Simulation summary

Within r2SCAN, the tetragonal ZrNi$_{4}$P$_{2}$(001) surface (P4$_{2}$/mnm) (film thickness 3.5 Å) is found to have a density of states within about 0.2 eV of the Fermi level of 0.782 states/eV per atom. Within r2SCAN0, the neutral fluorine vacancy (5-fold site) in orthorhombic Ba$_{2}$CuF$_{6}$ (Cmce) (supercell of 36 atoms) (remark: doubtful: the k-mesh, or the interpolation on it, may be too coarse) is found to have a calculated gap between filled and empty levels of 0.776 eV. Within PBEsol, the triclinic FeCo$_{4}$Ni$_{7}$(001) surface (P$\bar{1}$) (film thickness 18.0 Å) is found to have a work function of 5.20 eV. Within r2SCAN, neutral hydrogen in an interstitial position in hexagonal Mn$_{5}$BGe$_{3}$ (P6$_{3}$/mcm) (36-atom supercell, elemental reference states) is found to have a formation energy of 0.98 eV. Within r2SCAN, chlorine on the carbon site in trigonal TaMo$_{3}$CN$_{3}$ (P3m1) (1/4 substitution) is found to have a substitution energy of 3.58 eV. A neutral Ga-on-As antisite (next to 2 Al and 2 Ga) in GaAl5P4As2 (Cm) (36-atom cell) was studied in B3LYP, where its calculated widest gap near the Fermi level equals 0.792 eV and its largest spin moment on one atom equals 0.341 μB. orthorhombic La$_{4}$RuZn$_{3}$ (Fmmm) was studied in r2SCAN, where its density equals 7.005 g/cm³, its mean distance to the nearest neighbour equals 3.167 Å and its mean distance from Ru to its 8 nearest neighbours equals 3.151 Å. Within r2SCAN, As substituting for Ni in B2 NiMn (Pm-3m) (1 in 16) is found to have a density of states within about 0.4 eV of the Fermi level of 0.493 states/eV per atom, a spin polarisation near the Fermi level of -37.56 %, a net spin moment of the cell of 75.12 μB and a largest spin moment on one atom of 3.861 μB. A neutral As vacancy in YCu2As2 (P-3m1) (30-atom cell) was studied in HSE06, where its density of states within about 0.4 eV of the Fermi level equals 0.265 states/eV per atom. the monoclinic CaSe$_{2}$O$_{5}$(001) surface (C2/c) (film thickness 13.4 Å) was studied in rev-vdW-DF2, where its calculated smallest direct gap equals 3.614 eV. Cs2PdH2 (Pnnm) was studied in PBEsol, where its formation energy equals -0.26 eV/atom. The neutral arsenic vacancy (3-fold site) in monoclinic LaAs$_{5}$ (P2$_{1}$/m) (arsenic-rich, 36 atoms/cell) was studied in r2SCAN (remark: doubtful: a label or description may not fit the structure that was computed), where its formation energy equals 0.58 eV. Within r2SCAN+D4, the (001) surface of Fr5HF4 (I4/m) (12.3 Å film) is found to have an ionization potential of 3.31 eV. monoclinic HfSnS$_{4}$ (C2/c) was studied in WC, where its calculated band gap equals 0.68 eV. Within HSE06, the tetragonal Ca$_{5}$Zn$_{4}$Ge(110) surface (P4/mmm) (film thickness 7.6 Å) is found to have a work function of 3.14 eV. the tetragonal Sc$_{3}$BC$_{3}$(110) surface (P4/mmm) (film thickness 4.7 Å) was studied in r2SCAN, where its surface energy equals 1.25 J/m2. Within HSE06, the monoclinic LiTiSi$_{2}$O$_{6}$(001) surface (C2/c) (film thickness 7.4 Å) is found to have a largest spin moment on one atom of 0.751 μB. Within LDA, the (100) surface of Sc5GeTe5 (C2/m) (6.0 Å film) is found to have a work function of 4.27 eV. the tetragonal ZrTiAg(110) surface (P4/nmm) (film thickness 9.8 Å) was studied in SevenNet-l3i5 (machine-learned potential), where its surface energy equals 1.07 J/m2. Within HSE06, the tetragonal ThFe$_{2}$Ge$_{2}$(101) surface (I4/mmm) (film thickness 3.8 Å) is found to have a magnetic moment of 0.97 μB/atom. Within PBEsol, a (100) film of CaAu2GaAl (about 8 Å thick, with In for the outermost Al) is found to have a density of states within about 0.2 eV of the Fermi level of 0.543 states/eV per atom. Within LDA, a sheet of Sc2Sb2Se3Te3 (Cm) (3 layers) is found to have a calculated band gap of 0.00 eV. Within r2SCAN, CaTl2PbBr6 (R3) is found to have a volume of 37.0 Å³/atom. A neutral P interstitial in BaYPt2P2 (P-3m1) (24-atom cell) was studied in revTPSS, where its density of states within about 0.4 eV of the Fermi level equals 0.378 states/eV per atom. The neutral hafnium vacancy in trigonal HfZr$_{2}$SnSe$_{8}$ (P$\bar{3}$m1) (supercell of 48 atoms) was studied in RS-DDH (remark: doubtful: the cell, or its vacuum, may be too small for this result), where its calculated widest gap near the Fermi level equals 0.696 eV and its calculated gap between filled and empty levels equals 0.696 eV. Within HSE12, tetragonal Ti$_{4}$Zr$_{2}$Co$_{5}$Rh (I4/mmm) is found to have a calculated band gap of 0.00 eV. La12AgAu2Zn6Al3 (C2) was studied in PBEsol, where its formation energy equals -0.36 eV/atom. A neutral Li-on-La antisite in LiLa2RuO6 (P21/c) (40-atom cell) was studied in HSE06 (remark: not the ground state), where its calculated gap between filled and empty levels equals 0.480 eV, its net spin moment of the cell equals 10 μB and its largest spin moment on one atom equals 1.793 μB. Within PBEsol, hafnium on the tantalum site (next to 2 Mo, 2 Ta and 4 W) in orthorhombic Ta$_{3}$W$_{3}$Mo$_{2}$ (Amm2) (1/12 substitution) is found to have a density of states within about 0.4 eV of the Fermi level of 0.617 states/eV per atom. Within LDA, the monoclinic In$_{3}$Ga$_{2}$Te$_{5}$(010) surface (C2/m) (film thickness 8.5 Å) is found to have a work function of 4.68 eV. Within r2SCAN, tetragonal ZrTi$_{2}$TaN (P4/mmm) is found to have a density of 8.115 g/cm³, a mean distance to the nearest neighbour of 2.287 Å, a mean distance from Ti to its 2 nearest neighbours of 2.077 Å and a mean distance from Zr to its 2 nearest neighbours of 2.264 Å. monoclinic HfTi$_{3}$S$_{2}$Se$_{4}$Te$_{2}$ (Cm) was studied in r2SCAN+D3(BJ), where its formation energy equals -1.29 eV/atom.